Task: estimate the DD-r²SCAN result for Hf on Si's site next to a vacancy of O in alpha-quartz SiO2 (space group P3221) (net spin 0 μB at charge +2 and 1 μB at charge +1, in a metastable form at charge +2) (remark: one charge is never the lowest (negative U); such values missed their lab check).
Answer: relaxation energy in charge state +2, from the equilibrium geometry of charge state +1 4.08 eV and relaxation energy in charge state +1, from the equilibrium geometry of charge state +2 1.68 eV

Q: What does HISS give for the point defect Pt_i in 4H-SiC (space group No. 186) (overall spin moment 0 μB when the defect charge is +2, 1 μB when it is +1) (remark: such values missed their lab check)?
A: The relaxation energy in charge state +2, from the equilibrium geometry of charge state +1 is 0.71 eV, the electron–phonon coupling strength (Huang–Rhys factor) in charge state +2, from the geometry of charge state +1 is 23, the effective mode energy in charge state +2, one-dimensional +2/+1 configuration coordinate is 28 meV, the relaxation energy in charge state +1, from the equilibrium geometry of charge state +2 is 0.51 eV, the electron–phonon coupling strength (Huang–Rhys factor) in charge state +1, from the geometry of charge state +2 is 18 and the effective mode energy in charge state +1, one-dimensional +2/+1 configuration coordinate is 24 meV.